| Compound | Space group | System | measured | Functional | Work function φ [eV] |
|---|---|---|---|---|---|
| BaAg2InSn | Imm2 | (010) surface, 9.6 Å film | - | r2SCAN meta-GGA | 3.21 |
| ScSiZr | P4/nmm | (100) surface plane, 8.0 Å thick film | - | SOGGA | 3.35 |
| Nb2Ta2Ti | C2/m | (110) surface plane, 8.7 Å thick film | - | HSE06 hybrid DFT | 3.90 |
| C40 niobium disilicide | - | (0001) surface plane, 13.1 Å thick film | NbSi2 (P6222): work function 4.34 eV | DFT-LDA | 4.29 |